Calculated properties

Crystal  Symmetry  Case  Functional  Remark  Theoretical band gap [eV]  observed
Mg₃PAs  Pmm2, no. 25  biaxially strained by +3% in the (001) plane, cell otherwise fixed  r²SCAN  -  1.53  -
CrWN2  P-3m1  +2% uniaxial strain along [0001]  GGA-PBE  doubtful  0.00  -
CdBe₃Te₄  P4̄3m, no. 215  -  GGA-PBEsol  -  1.81  -
VPtSe₄  P3̄m1, no. 164  lattice parameters set to SnPtSe₄ values  optB88-vdW  -  0.00  -
elemental mercury  P6₃/mmc, no. 194  -  WC+SOC  -  0.00  Hg (solid): band gap 0 eV (a metal, no gap)
InAlO3  Pm-3m  at 8 GPa  revPBE  -  0.00  -
AlBN₂  P3m1, no. 156  ε_[0001] = +1.2%, uniaxial  PBE0@PBE  -  6.02  -
ordered In₀.₅Al₁.₅O₃  Cm, no. 8  +2.4% (010) biaxial strain  HSE06@PBE  -  4.74  -
Mg₅Hg₂SeTe₆  Imm2, no. 44  -  HSE  -  1.95  -
ordered Sn₀.₇₅Ge₀.₂₅Se  -  atomically thin sheet  HSE06@PBE  -  1.53  -
AlBNSb  R3m  -  PBE+SOC  -  0.00  -
Cd₃SeTe₂  P3m1, no. 156  ε_[0001] = -2.4%, uniaxial  HSE06@PBE  -  1.13  -
RuPdGe₂  P2₁, no. 4  -  WC  -  0.00  -
hafnium disulphide  -  atomically thin sheet, lattice parameters set to TiS₂ values  GGA-PBEsol  -  0.00  -
Sr₂LaNbO₆  I4/m, no. 87  -  AM05  -  3.13  -
ordered Ga₀.₈Al₀.₂As  I4̄m2, no. 119  lattice parameters set to Ga₄AlP₅ values  rSCAN  -  1.56  Ga0.8Al0.2As (alloy, F-43m): band gap 1.7 eV (film, host layers of quantum well solar cell)
Sc₂TiSiO₇  Cm, no. 8  ε_[100] = -0.5%, uniaxial  GGA-PBEsol  -  4.09  -
ordered CrP₀.₅Sb₀.₅  P6̄m2, no. 187  lattice parameters set to Cr₂PAs values  GGA-PBE  -  0.00  -
Sn3N4  I-43d  -  GGA-PBEsol  -  0.30  Sn3N4 (γ, spinel, Fd-3m): band gap 1.55 eV
LuPb2AsO6  P4/mmm  -  HSE  -  1.22  -
rutile-type zirconium oxide  -  -  revPBE  -  3.60  ZrO2 (phase not stated): band gap 5.8 eV (indirect)
TiO2  P3221  -  PW91  -  3.45  TiO2 (phase not stated): band gap 3.05 eV (above 800 K)
GeSi₂  Cm, no. 8  +2% strain along the [100] axis, no transverse cell relaxation  HSE06@PBE  doubtful: the step to a band edge, which was taken from another method's bands, may not hold here  0.92  -
strontium dicarbide-I  -  ε_[001] = +3%, uniaxial  r²SCAN  -  2.04  -